With vdW-DF-C09, we obtain for cubic lithium arsenide [Fm-3m, cubic] a B_0 of 43 GPa.